Compound	Symmetry	Functional	Remark	Bulk over shear modulus	Longitudinal sound speed [km/s]	Transverse sound speed [km/s]	Mean sound speed [km/s]	Debye temperature [K]	Minimum lattice thermal conductivity [W/(m K)]
Sc5W2C7	Cmmm	r2SCAN meta-GGA	metallic, and in good metals electrons carry most of the heat	1.66	7.20	4.16	4.62	592	1.6
AuScSnS3	Pnma	r2SCAN meta-GGA	-	1.90	4.00	2.23	2.48	262	0.59